First-principles data

We ran r2SCAN+rVV10 on Sr5C4S [Cm, no. 8] and found that its interlayer distance in the bulk crystal is 11.08 angstrom and its shortest interlayer contact is 4.33 angstrom.
We ran r²SCAN on Y6Ag5Au(001) surface [Cmmm, no. 65] (terminated by half a layer of Ag over 3 Y) and found that its surface energy γ is 1.25 J m⁻².
When interstitial sulfur (S_i) in Cd4SeS3 [R3m, no. 160] is calculated with r2SCAN+rVV10 with HSE06 band edges, the zero-phonon line for electron capture in charge state +1 is 1.46 eV, the reorganisation energy λ for electron capture by a centre of charge +1 is 0.36 eV, the average phonon energy ⟨ħω⟩ for electron trapping at a defect of charge +1 is 33 meV, the classical electron capture barrier for charge state +1 is 0.84 eV, the emission peak energy for radiative electron capture in charge state +1 is 1.10 eV and the 300 K emission peak width (FWHM) for capture of a CBM electron by the +1 charge state is 0.34 eV.
When Ni2RhTe6(10-12) surface [P-31m, no. 162] (terminated by half a layer of Te over half a layer of Te, Ni, half a layer of Te and Rh) is calculated with r2SCAN+rVV10, the vacuum work function is 4.83 eV.
When spinel MgIn2O4(100) surface (terminated by half a layer of Mg over In2O4, from the bulk band edges) is calculated with r²SCAN, the EA is 3.74 eV.
We ran HSE06 on a randomly mixed alloy of (Ta0.625Ru0.375)2O5 [C2/c, no. 15] and found that its theoretical electronic band gap is 1.93 eV.
When strontium-site dysprosium (DySr) in Sr6SnO8 [Fm-3m, no. 225] is calculated with HSE06 (remark: further charges may be stable; 4f levels left out), the trap level Et − Ev (+1/0) is 3.93 eV and the trap depth Ec − Et (+1/0) is 0.04 eV.
We ran r²SCAN on the (110) surface of Pr2Ni2Cd [P4/mbm] (ending in Pr over 2 Cd and, on the other side, ending in Ni over Pr2Ni2) and found that its averaged surface energy E_surf is 1.15 J m⁻² and its average isotropic surface stress (positive = tensile) is 0.6 N/m.
When Hf on In's site next to interstitial F in bixbyite In2O3 [Ia-3] is calculated with r²SCAN (remark: Hf_In–F_i can rearrange into a lower defect; F_i can rearrange into a lower defect), the binding energy Eb (Hf_In^+1 + F_i^0 -> (Hf_In-F_i)^+1, positive = bound) is 0.49 eV and the binding energy Eb (Hf_In^+1 + F_i^-1 -> (Hf_In-F_i)^0, positive = bound) is 0.73 eV.
When a randomly mixed alloy of ScNb0.65Ta0.35O4 [P2/c, no. 13] is calculated with r²SCAN, the formation energy from the elements is -3.40 eV atom⁻¹.
When interstitial oxygen (O_i) in HT-clinoenstatite MgSiO3 (in the growth that favours it most) is calculated with r2SCAN with HSE06 band edges, the defect formation energy at mid-gap is 2.56 eV.
When orthorhombic LaInO3(110) surface (terminated by O (out of LaO) over half a layer of O, La (out of LaO) and O, from the bulk band edges) is calculated with HSE06, the EA is 2.49 eV.